Calculated properties

Within r2SCAN, Sr2PtCu3 [R-3m] is found to have a density of states within about 0.2 eV of the Fermi level of 0.479 states/eV per atom, a Drude plasma energy (mean over directions) of 3.141 eV, a Drude plasma energy (in the basal plane) of 2.763 eV, a Drude plasma energy (along c) of 3.786 eV, a resistivity times mean free path, ρλ (mean over directions) of 22.64 10⁻¹⁶ Ω m² and a resistivity times mean free path, ρλ (in the basal plane) of 27.22 10⁻¹⁶ Ω m².
La3YO [#221] (at 1.5 GPa) was studied in r2SCAN, where its lattice constant a equals 5.146 Å, its density equals 6.355 g/cm³, its mean distance to the nearest neighbour equals 2.786 Å, its shortest distance from O to its first shell of neighbours equals 2.573 Å, its longest distance from O to its first shell of neighbours equals 2.573 Å and its change in volume equals -2.682 %.
Cs2SnBrCl3I2 [Fmm2] (+2% biaxial strain in the (100) plane) was studied in PBEsol, where its energy relative to the unstrained cell equals 1.086 meV/atom and its mean in-plane stress, positive in tension equals 0.232 GPa.
Pt2InF8 [#12] (biaxially strained by +2% in the (010) plane) was studied in MS-B86bl, where its theoretical band gap equals 0.00 eV.
BaPbF6 [R-3] was studied in BLYP, where its mean electronic relative permittivity equals 2.635, its long-wavelength refractive index (mean over directions) equals 1.623 and its birefringence (extraordinary less ordinary index) equals 0.060.
L12 Pt3Al (biaxially strained by -3.6% in the (001) plane) was studied in LDA, where its theoretical band gap equals 0.00 eV.
ordered Ga0.4Al0.6P0.6Sb0.4 [#160] was studied in PBEsol, where its volume equals 23.5 Å³/atom.
ordered Hf1.5Zr0.5NS [#156] (cell parameters taken from Hf3ZrC2S2) was studied in HISS, where its theoretical band gap equals 0.00 eV.
Within mBEEF, In2AlAs2Sb [#119] (at 3 GPa) is found to have a theoretical band gap of 0.64 eV.
Within r2SCAN, CuAu3In8 [#221] is found to have a bulk modulus of 72 GPa.
Within PBEsol, CaZn3SeTe3 [#160] ((0001) in-plane biaxial strain of +1.6%, no out-of-plane cell relaxation) (remark: doubtful) is found to have a mean electronic relative permittivity of 7.573 and a long-wavelength refractive index (mean over directions) of 2.752.
ordered LiMgSb0.5As0.5 [#99] was studied in PBEsol (remark: doubtful), where its mean electronic relative permittivity equals 10.03 and its long-wavelength refractive index (mean over directions) equals 3.167.
CaCu4Bi2 [R-3m] was studied in r2SCAN, where its density of states within about 0.2 eV of the Fermi level equals 0.291 states/eV per atom.
ordered Rb0.5Na0.5Br [#129] was studied in LDA, where its volume equals 32.9 Å³/atom.
Within PBEsol+DMFT, WNi3Mg2 [P4/mmm] is found to have a largest lasting moment of a d shell in the paramagnet of 0.068 μB, a largest instantaneous moment of a d shell of 0.993 μB and a mass enhancement of the quasiparticles of 1.201.
Within HSE03, Ir3Cu [#166] is found to have a density of states within about 0.2 eV of the Fermi level of 0.626 states/eV per atom and a mean Fermi velocity of 6.759 10⁵ m/s.